Computed values

Compound & Symmetry & Case & Theory & Remark & Result \\
\hline
LuInS$_{2}$ & R3m, rhombohedral & in the LuInSe$_{2}$ lattice & GGA-PBEsol & - & static dielectric constant 36 \\
InAlWO6 & P-31c & - & GGA-PBEsol & - & elastic constant C13 111.8 GPa; elastic constant C33 221.5 GPa; elastic constant C44 72.82 GPa; Poisson's ratio (Hill average) 0.297; longitudinal speed of sound in a polycrystal 6.362 km/s; transverse speed of sound in a polycrystal 3.420 km/s \\
InAl$_{2}$NP$_{2}$ & Imm2, orthorhombic & P = 8 GPa & r2SCAN meta-GGA & - & calculated band gap 1.6 eV \\
CaAuAg & Imm2, orthorhombic & - & AM05 & - & density of states within about 0.2 eV of the Fermi level 0.347 states/eV per atom \\
CrCu$_{5}$ & P4/mmm, tetragonal & - & r2SCAN+rVV10 & not the ground state; doubtful & density of states within about 0.2 eV of the Fermi level 0.500 states/eV per atom \\
Ir$_{2}$RhAg & Pmm2, orthorhombic & - & WC & - & density of states within about 0.2 eV of the Fermi level 1.058 states/eV per atom; mean Fermi velocity 3.424 10⁵ m/s \\
TiReSeTe$_{3}$ & P3m1, trigonal & - & GGA-PBEsol & - & calculated band gap 0.0 eV \\
Hf$_{2}$GaC & R$\bar{3}$m, rhombohedral & - & GGA-PBEsol & - & phonon-limited resistivity at 300 K 16 μΩ cm \\
Mg$_{2}$TeSe & P4/nmm, tetragonal & (2+2) SL & PET-OMAD-S+D3(BJ) (machine-learned potential) & - & bulk modulus 58 GPa \\
CaIn2O4 & Cmcm & +1.5% biaxial strain in the (100) plane, other dimensions held & HSE06 hybrid DFT & - & lowest optical phonon at the zone centre (negative if imaginary) 50.54 cm⁻¹ \\
Mo$_{3}$N & R$\bar{3}$c, rhombohedral & - & r2SCAN+SOC & - & formation energy -0.2 eV/atom \\
Pb$_{4}$Se$_{2}$TeS & Cm, monoclinic & - & DFT-LDA & - & formation energy -0.5 eV/atom \\
K$_{2}$MnCl$_{4}$Br$_{2}$ & I4/mmm, tetragonal & +2.4% biaxial strain parallel to (001), zero out-of-plane strain & r2SCAN meta-GGA & - & net magnetic moment 0.3 μB/atom \\
CsNaZn2P2 & P4mm & - & HSE06 hybrid DFT & - & density 3.899 g/cm³; mean distance to the nearest neighbour 2.741 Å; lattice constant a 4.129 Å; lattice constant c 8.708 Å; mean distance from the Cs site to its 9 nearest neighbours 3.694 Å \\
V$_{3}$Ni$_{2}$ & I4/mmm, tetragonal & under uniaxial strain of +1% in the [001] direction & BLYP & - & volume 13 Å³/atom \\
IrSbTe & P2$_{1}$3, cubic & - & GGA-PBEsol & - & calculated band gap 0.6 eV \\